DFT results

Calculations on monoclinic SnSi2O6 [C2, no. 5] (+3% strain along the [100] axis, no transverse cell relaxation) with PBE yield a computed lowest direct bandgap of 3.576 eV.